| compound | space group | system | theory | remark | result |
|---|---|---|---|---|---|
| MoSeTe | R3m | atomically thin sheet, 2-layer-thick film | PBE+D3(BJ) | - | energy of cleavage 0.65 J m-2 |
| ordered Zr₀.₇₅Ti₀.₂₅C | Pm-3m | Ti_Zr×, 32-atom cell, μi = μi(pure element) | DFT (LDA) | doubtful: it includes the strain energy of another functional's geometry | formation energy E_f 0.72 eV |
| gallium selenide GaSe | - | v_Se× in a sheet, 64-atom supercell | DFT-PBEsol | - | VBM depth below vacuum 5.55 eV |
| aluminum indium gallium nitride Al₄InGaN₆ | Cm | - | PET-MAD-S 1.6 (machine-learned potential) | - | Hill shear modulus 112.3 GPa; E_VRH 281.3 GPa; maximum zone-centre vibrational frequency of the computational cell 763.2 cm⁻¹; energy relative to the composition-weighted average of Al₅GaN₆ and In₅GaN₆ in their P31m forms 10.79 meV/atom; VRH Poisson's ratio 0.253; Vickers hardness predicted by an empirical model 16.95 GPa |
| MnP-type NiSi | Pnma | - | DFT-r2SCAN | - | near-Fermi-level density of states (DOS, window half-width ≈ 0.4 eV) 0.275 states/eV per atom |
| (1 0 0)-oriented Ga₂AlAs₂Sb surface | I-4m2 | thickness t = 6.3 Å | PBE+D3(BJ) | - | VBM depth below vacuum 4.78 eV |
| BiSbSe2Te | - | neutral Se vacancy (next to 2 Bi and 1 Sb) in a sheet, 20-atom cell | HSE06@PBE | - | CBM depth below vacuum 4.38 eV |
| vanadium molybdenum nitride VMoN₂ | P6₃/mmc | (10-10)-oriented surface, thickness t = 12.1 Å | DFT (LDA) | - | near-Fermi-level density of states (DOS, window half-width ≈ 0.2 eV) 0.476 states/eV per atom |